Calculated properties

A surface Ge atom (bonded to 3 Si, and to Al of the adsorbate; 0.3 Å below the adsorbate-free surface's top heavy atom) beside reacted AlMe2(OiPr) (split into C4H10AlO (on Ge and Si) and CH3 (on Si)) on (100)-oriented Si0.5Ge0.5 with a bare surface (tilted dimers, p(2×2) superstructure) (surface concentration Γ = 0.82 nm⁻²) was studied in r2SCAN on r2SCAN+rVV10 geometries (remark: one random arrangement of the alloy; other products may be lower), where its Ge Bader charge (ground state) equals -0.82 e and its Ge Bader charge (core-hole state, incl. hole charge) equals -1.23 e.
The reaction O-H* + SiH3(NiPr2) → O-SiH3* + HNiPr2 (first ligand exchange) on hydroxylated rutile SnO2(110) with 4.7 terminal OH and 4.7 bridging OH per nm² (1.29 nm² simulation cell) was studied in HSE06-D3(BJ)//r2SCAN+rVV10 (remark: not checked against measurements; sensitive to the slab's thickness), where its E_ads of the unreacted molecule (negative = bound) equals -0.66 eV.
Within PBEsol on HSE06 geometries, the indium–indium complex (In_Hf–In_Hf) in monoclinic HfO2 (P2_1/c) (charge -1, spin 1/2, about C1 symmetry, nucleus: Hf with 7 O at 2.04 to 2.22 Å, 2.12 Å from the atom with the most spin) (remark: this charge is never the stable one) is found to have a spin-up minus spin-down electron count in the atom's Voronoi cell of -0.011 electrons.
a shorted capacitor of wurtzite Al0.67Sc0.33N (0001) on Mo(110) and under Ti-ended TiN(111) (8 cation planes thick, ordered alloy with zigzag chains of the rarer cation, bcc Mo and rock-salt TiN strained to fit the film, abrupt single-domain model, polarized away from the top interface) was studied in r2SCAN+rVV10 (remark: the same calculation in HSE06 missed its lab check; the top electrode is strained by up to 5.6%), where its Φn (P pointing away from the interface) equals 0.68 eV, its Schottky barrier for electrons ΦBn (P toward the contact) equals 1.45 eV, its hole injection barrier at the electrode from which the polarization points away equals 2.68 eV and its depth of the valence-band maximum below the electrode Fermi level (P toward the interface) equals 1.91 eV.
Within r2SCAN-D4//rev-vdW-DF2, solid Mg(C7H19Si2)2(C4H10O) (C7H19Si2 has SMILES C[Si](C)(C)[CH-][Si](C)(C)C, C4H10O has SMILES CCOCC) (molecular lattice, space group C2221, primitive-cell Z = 2) (remark: the same calculation in rev-vdW-DF2 missed its lab check on differences between like compounds) is found to have a static sublimation energy without vibrational contributions of 137.2 kJ/mol, a sublimation enthalpy at 298 K, estimated as the static lattice energy magnitude minus 2RT of 132.3 kJ/mol and a D4 dispersion contribution to the static sublimation energy of 89.0 kJ/mol.
Within optB88-vdW//rev-vdW-DF2, the reaction N2H4* → 2 NH2* on Ru(10-15) precovered with 2.4 Me-amd per nm² (1.69 nm² cell, Me-amd: N,N'-dimethylacetamidinate) (remark: not checked against measurements) is found to have a ΔE of reaction with adsorbates at infinite separation of -2.02 eV.
diffusion of the pair of substitutional Ni and a vacancy on Si sites along the (114)[1-10] symmetric tilt grain boundary in C11b MoSi2 was studied in r2SCAN meta-GGA (remark: not checked against measurements), where its migration barrier along [1-10] equals 1.85 eV, its migration barrier along [22-1] equals 4.34 eV and its lowest-direction migration energy relative to bulk equals 1.34 eV.
Within DFT-LDA, RP Sr4Zr3O10 (film orientation: (001), biaxial strain: +2%, space group: P21/c, axes: ideal Ruddlesden-Popper cell with a ≤ b) (remark: the same calculation in r2SCAN+rVV10 missed its lab check; the Ruddlesden-Popper cell can't hold tilts that may lower it; r2SCAN+rVV10 missed a lab check of how strain shifts anatase's soft mode) is found to have a soft-mode frequency along the a axis of 119 cm^-1, a frequency of the soft mode polarized along b of 119 cm^-1, a c-axis soft-mode frequency of 150 cm^-1, a soft-mode fraction of the ionic dielectric constant along a of 0.39, a relative contribution of the soft mode to the lattice dielectric constant along b of 0.39 and a proportion of the ionic dielectric response along c arising from the soft phonon of 0.20.
Within r2SCAN meta-GGA, Nb migration by the vacancy mechanism in Ru2Al3 (I4/mmm) (starting from Nb on Ru's site and a vacancy of Ru, whose lowest pair has Nb moved to Al's site) is found to have a Bader charge on Nb at the saddle point of 0.32 e, a local magnetic moment on Nb in the transition state of 0.57 Bohr magnetons, a V_rel (saddle point) of 12.3 Å3, a shortest Nb-Al interatomic distance at the saddle point of 2.67 Å and a shortest Nb-Ru interatomic distance at the saddle point of 2.70 Å.
H interstitial in amorphous In-Al-O (In:Al = 2:1) was studied in r2SCAN meta-GGA (remark: a learned potential made the glass; not checked against measurements; leaves out levels buried in the valence band; some of its traps are shallow in r2SCAN, and may ionise in a larger cell), where its σ over sites of the occupied KS defect-level energy (q = -1, OH beside two trapped electrons) equals 0.33 eV.
Within HSE06 hybrid DFT, the tin–beryllium complex (Sn_Ga–Be_Ga) in beta-Ga2O3 (C2/m) (lowest-energy configuration for each charge state) (remark: not checked against measurements) is found to have a relaxation volume in charge state +1 with the Fermi level at the valence band maximum of -0.3 Å3 and a charge-state +1 relaxation volume, Fermi level pinned to the conduction band edge of 7.1 Å3.
Within rev-vdW-DF2//r2SCAN+rVV10, the reaction HCl(g) → HCl(surface, split or whole) on hydroxylated monoclinic ZrO2(001), with 7.5 bridging OH per nm², after adsorbing 1.9 HCl per nm² (1.07 nm² cell) (remark: not checked against measurements) is found to have a mean reaction energy between zero coverage and this coverage of -1.39 eV and a mean differential reaction energy over the coverage step from 0.9 per nm² to this coverage of -1.41 eV.
A Zn atom (bonded to 4 O; 3.16 Å from the defect) at an O vacancy holding two H (charge 0; as two H on metals; the missing O was bonded to 4 Zn; nearest metals Zn at 1.8 Å, Zn at 2.1 Å, Zn at 2.4 Å, Zn at 2.8 Å and Ga at 3.4 Å) in amorphous In-Ga-Zn-O (In:Ga:Zn = 1:3:6) was studied in LAK on r2SCAN geometries (remark: such values missed their lab check; a learned potential made the glass), where its C_Q(⁶⁷Zn) equals 31.5 MHz.
Within RPBE + defect scattering theory, an added Al atom in NiAl (Pm-3m) (having taken the site of one Ni, which it pushed off) (remark: not checked against measurements; a host atom left its site as it relaxed; may depend on the cell's size) is found to have a dilute-limit defect resistivity per at.% of 10.9 μΩ cm per at.%.
A copper-for-germanium substitution (Cu_Ge) in argutite (GeO2) (M_tot = 2 μ_B at q = -1, M_tot = 1 μ_B at q = -2) was studied in DD-r2SCAN (remark: from an extrapolated curve; such barriers missed their lab check, and real ones can be far lower), where its classical barrier for electron capture at charge state -1 (configuration-coordinate diagram) equals 0.26 eV.
Within transition-state theory on r2SCAN+rVV10, the reaction Si-Si + HCl → Si-Cl + H-Si of one molecule with one Si-Si bond in x = 1.5 composition of a-SiOₓ modeled by Si44O66 (at one representative 2.37 Å bond, attacked Si coordinated to 3 O and 1 Si, leaving Si coordinated to 2 O and 2 Si at 99°, 109° and 117° to that bond) (remark: not checked against measurements; the glass is a bond-switching model; other bonds change too; no tunnelling or back reaction) is found to have a log10(A/s⁻¹) at 900 °C (ZPE term included in A) of 12.9.